Simulation summary

hybrid DFT (HSE06) run on Ba2PrWO6 (C2/m) (remark: 4f levels left out) finished: calculated direct gap E_g^dir = 1.01 eV
r2SCAN+rVV10 run on La6PtP2S3 (C2/m) finished: bulk modulus K = 79 GPa
r2SCAN+U+rVV10 shifted to the HSE06 gap run on orthorhombic NiTeO4 (Imma) finished: refractive index n (λ → ∞) = 1.91, ε_inf = 3.63, refractive index n (λ = 589 nm) = 1.96, long-wavelength birefringence = 0.171, birefringence (λ = 589 nm) = 0.194, energy at which direct absorption first reaches 1 per micrometre = 3.33 eV
DFT (r2SCAN) run on tetragonal RhZnSn4 (I4/mcm) finished: volume per atom = 21.6 Å³ per atom
r2SCAN+rVV10 run on CdI2-type germanium(II) iodide finished: rate of change of the band gap with pressure = -60.1 meV/GPa, calculated ∂E_g/∂(ln V) = 1.03 eV, calculated volume deformation potential of the minimum direct band gap = 2.42 eV, bulk modulus (K) = 17.2 GPa
DFT (r2SCAN) run on Sr2Ir4Ge3As (P-4m2) finished: Fermi-level DOS projected onto Sr 4d orbitals (per eV per Sr atom) = 0.38, Fermi-level DOS projected onto Ir 5d orbitals (per eV per Ir atom) = 0.44, Fermi-level DOS projected onto Ge 4s orbitals (per eV per Ge atom) = 0.042, Fermi-level DOS projected onto Ge 4p orbitals (per eV per Ge atom) = 0.28, Fermi-level DOS projected onto As 4s orbitals (per eV per As atom) = 0.024, Fermi-level DOS projected onto As 4p orbitals (per eV per As atom) = 0.51
hybrid DFT (HSE06) run on Cs9Fe2O8 (C2/c) finished: maximum magnitude of the atomic-sphere moment μ(Fe) = 3.52 μ_B, maximum magnitude of the atomic-sphere moment μ(O) = 0.13 μ_B
hybrid DFT (HSE06) run on monoclinic Cs2SeS4 (C2/m) finished: calculated E_g = 2.19 eV
r2SCAN+rVV10 run on tetragonal RbMg4BiSb2 (P4/mmm) finished: energy offset between the first and second valence bands = 0.09 eV
r2SCAN+U run on monoclinic CuRuTaO6 (Pc) finished: largest sphere-integrated spin magnetic moment = 1.45 μ_B, energy of the lowest competing magnetic order relative to the lowest altermagnetic order = -8.5 meV per magnetic atom
DFT (r2SCAN) run on rhombohedral CaLaMg2Ag4 (R-3m) finished: real part ε_1 of the complex permittivity for 633 nm light = -12, imaginary part of the relative permittivity at 633 nm = 10
DFT (r2SCAN) run on Mg16Al13 (Cm) finished: plasma frequency ω_p = 4.11 eV, rms band velocity at the Fermi level = 6.26 ×10⁵ m/s, bulk resistivity × electron mean free path = 20.3 ×10⁻¹⁶ Ω m², smallest principal plasma frequency = 3.97 eV, ω_p,max = 4.24 eV, resistivity scaling figure of merit ρλ for the best axis = 19.3 ×10⁻¹⁶ Ω m²
r2SCAN+rVV10 run on orthorhombic Ca3AuSb2 (Pnma) finished: average Ca Bader charge = 1.38 e, average Au Bader charge = -1.29 e, average Sb Bader charge = -1.42 e
DFT (r2SCAN) run on tetragonal Ti3Ag (P4/nmm) finished: imaginary part of the interband dielectric function at 3 eV = 13, imaginary part of the interband dielectric function at 5 eV = 5.6
r2SCAN+rVV10 run on Tl3Cu2Br7 (I4/mmm) finished: formation energy from the elements = -0.67 eV per atom
DFT (r2SCAN) run on tetragonal La2Pd3AgSn4 (P-4m2) finished: real part ε_1 of the complex permittivity for 633 nm light = -3.8, imaginary part of the relative permittivity at 633 nm = 15